First-principles data

* O-site N dopant in amorphous InGaZnO (In/Ga/Zn = 5/1/3), charge +1, as N bonded to an O, with O bonded to Zn at 1.90 Å, and N bonded to In at 2.14 Å, In at 2.16 Å, In at 2.26 Å: r²SCAN (remark: a learned potential made the glass) O-N bond length 1.500 Å, highest harmonic wavenumber of the defect's atoms, with the host held 781 cm-1, Bader charge of that O -0.82 e, Bader charge of that N -0.90 e
* O-site N dopant in amorphous InGaZnO (In/Ga/Zn = 4/2/3), charge +1, as N bonded to an O, with O bonded to Zn at 1.90 Å, Ga at 2.35 Å, In at 2.45 Å, and N bonded to Ga at 1.88 Å, Ga at 1.95 Å, In at 2.14 Å: r²SCAN (remark: a learned potential made the glass) O-N bond length 1.539 Å, highest harmonic wavenumber of the defect's atoms, with the host held 798 cm-1, Bader charge of that O -0.85 e, Bader charge of that N -0.99 e
* O-site N dopant in amorphous InGaZnO (In/Ga/Zn = 1/2/1), charge +1, as N bonded to an O, with O bonded to In at 2.17 Å, and N bonded to Ga at 1.89 Å, Ga at 1.96 Å, Ga at 1.98 Å: r²SCAN (remark: a learned potential made the glass) O-N bond length 1.493 Å, highest harmonic wavenumber of the defect's atoms, with the host held 838 cm-1, Bader charge of that O -0.82 e, Bader charge of that N -0.97 e
* N on O's site in amorphous Ga2O3, charge +1, as N bonded to an O, with O bonded to Ga at 1.87 Å, and N bonded to Ga at 1.92 Å, Ga at 1.98 Å, Ga at 2.00 Å: r²SCAN (remark: a learned potential made the glass) O-N bond length 1.500 Å, highest harmonic wavenumber of the defect's atoms, with the host held 825 cm-1, Bader charge of that O -0.83 e, Bader charge of that N -0.94 e
* N on O's site in amorphous In-Zn oxide (In:Zn = 1:3), charge +1, as N bonded to an O, with O bonded to Zn at 2.01 Å, Zn at 2.22 Å, In at 2.37 Å, and N bonded to Zn at 2.03 Å, In at 2.15 Å, In at 2.30 Å: r²SCAN (remark: a learned potential made the glass) O-N bond length 1.545 Å, highest harmonic wavenumber of the defect's atoms, with the host held 713 cm-1, Bader charge of that O -0.92 e, Bader charge of that N -0.88 e
* O-site N dopant in amorphous InGaZnO (In/Ga/Zn = 10/1/1), charge +1, as N bonded to an O, with O bonded to In at 2.18 Å, In at 2.24 Å, and N bonded to Zn at 2.05 Å, In at 2.09 Å, In at 2.13 Å: r²SCAN (remark: a learned potential made the glass) O-N bond length 1.482 Å, highest harmonic wavenumber of the defect's atoms, with the host held 848 cm-1, Bader charge of that O -0.88 e, Bader charge of that N -0.84 e
* O-site N dopant in amorphous InGaZnO (In/Ga/Zn = 1/1/2), charge +1, as N bonded to an O, with O bonded to Zn at 2.03 Å, In at 2.46 Å, and N bonded to Ga at 1.92 Å, Ga at 1.95 Å, Zn at 2.17 Å: r²SCAN (remark: a learned potential made the glass) O-N bond length 1.536 Å, highest harmonic wavenumber of the defect's atoms, with the host held 726 cm-1, Bader charge of that O -0.87 e, Bader charge of that N -0.92 e
* O-site N dopant in amorphous InGaZnO (In/Ga/Zn = 3/2/1), charge +1, as N bonded to an O, with O bonded to In at 2.11 Å, In at 2.14 Å, and N bonded to In at 2.13 Å, In at 2.15 Å: r²SCAN (remark: a learned potential made the glass) O-N bond length 1.547 Å, highest harmonic wavenumber of the defect's atoms, with the host held 724 cm-1, Bader charge of that O -0.91 e, Bader charge of that N -0.83 e
* O-site N in amorphous Ga-Zn mixed oxide ([Ga]:[Zn] = 1:2), charge +1, as N bonded to an O, with O bonded to Ga at 1.91 Å, Ga at 1.92 Å, and N bonded to Ga at 1.95 Å, Zn at 1.96 Å, Zn at 1.97 Å: r²SCAN (remark: a learned potential made the glass) O-N bond length 1.543 Å, highest harmonic wavenumber of the defect's atoms, with the host held 733 cm-1, Bader charge of that O -0.92 e, Bader charge of that N -0.88 e
* O-site N dopant in amorphous InGaZnO (In/Ga/Zn = 3/1/2), charge +1, as N bonded to an O, with O bonded to Zn at 2.12 Å, Zn at 2.19 Å, In at 2.23 Å, and N bonded to Ga at 2.00 Å, In at 2.12 Å, In at 2.28 Å: r²SCAN (remark: a learned potential made the glass) O-N bond length 1.518 Å, highest harmonic wavenumber of the defect's atoms, with the host held 780 cm-1, Bader charge of that O -0.88 e, Bader charge of that N -0.91 e
* N on O's site in amorphous In-Ga-Zn oxide (In:Ga:Zn = 5:1:6), charge +1, as N bonded to an O, with O bonded to In at 2.16 Å, Zn at 2.20 Å, and N bonded to Ga at 1.94 Å, In at 2.21 Å, In at 2.32 Å: r²SCAN (remark: a learned potential made the glass) O-N bond length 1.475 Å, highest harmonic wavenumber of the defect's atoms, with the host held 819 cm-1, Bader charge of that O -0.88 e, Bader charge of that N -0.83 e
* O-site N dopant in amorphous InGaZnO (In/Ga/Zn = 4/1/1), charge +1, as N bonded to an O, with O bonded to In at 2.05 Å, Ga at 2.07 Å, In at 2.41 Å, and N bonded to Zn at 2.00 Å, In at 2.17 Å, In at 2.20 Å: r²SCAN (remark: a learned potential made the glass) O-N bond length 1.546 Å, highest harmonic wavenumber of the defect's atoms, with the host held 759 cm-1, Bader charge of that O -0.94 e, Bader charge of that N -0.86 e